## rhombohedral CaTiF₆ (space group R3̄)
HSE06 hybrid DFT results
theoretical smallest direct band-gap energy E_g,dir: 7.12 eV

## CrVO4-type VPO4 (space group Cmcm)
r²SCAN+U results
theoretical smallest direct band-gap energy E_g,dir: 1.52 eV

## monoclinic RbCo₂TeO₆ (space group C2)
HSE06 hybrid DFT results
theoretical smallest direct band-gap energy E_g,dir: 3.70 eV

## monoclinic Na₂Tl₄(CO₃)₃ (space group Cm)
HSE06 hybrid DFT results
theoretical smallest direct band-gap energy E_g,dir: 4.15 eV

## tetragonal LiYF₄ (space group P4/nbm)
r²SCAN0 results
theoretical smallest direct band-gap energy E_g,dir: 11.01 eV
ρ: 4.12 g cm⁻³
E_compound − E_competing phases: 18 meV per atom
experiment: LiYF4 (I41/a): optical gap 10.7 eV (single crystal, reflection spectra); LiYF4 (I41/a): density 3.995 g/cm³ (single crystal)

## HgPtF6 (space group R-3)
HSE06 hybrid DFT results
theoretical smallest direct band-gap energy E_g,dir: 3.96 eV

## LiCrPO4 (space group Pnma)
r²SCAN+U results
theoretical smallest direct band-gap energy E_g,dir: 1.94 eV

## orthorhombic LiSbS₂ (space group Pnma)
HSE06 hybrid DFT results
theoretical smallest direct band-gap energy E_g,dir: 2.37 eV

## hexagonal KCuSe (space group P6̄m2)
HSE06 hybrid DFT results
theoretical smallest direct band-gap energy E_g,dir: 1.45 eV

## monoclinic CsReF₅ (space group C2/m)
r2SCAN meta-GGA results
theoretical smallest direct band-gap energy E_g,dir: 2.08 eV

## orthorhombic NaB₃C (space group Pnma)
HSE06 hybrid DFT results
theoretical smallest direct band-gap energy E_g,dir: 2.01 eV

## trigonal Zn₂ICl (space group P3m1)
HSE06 hybrid DFT results
theoretical smallest direct band-gap energy E_g,dir: 3.10 eV

## CsHgCoF6 (space group I-4m2)
r²SCAN+U results
theoretical smallest direct band-gap energy E_g,dir: 2.06 eV

## RhSCl (space group P63mc)
HSE06 hybrid DFT results
theoretical smallest direct band-gap energy E_g,dir: 2.75 eV

## cubic LuAuSi (space group F4̄3m)
HSE06 hybrid DFT results
theoretical smallest direct band-gap energy E_g,dir: 1.38 eV

## triclinic Li₃FeSiO₅ (space group P1)
PBE+U results
theoretical smallest direct band-gap energy E_g,dir: 1.78 eV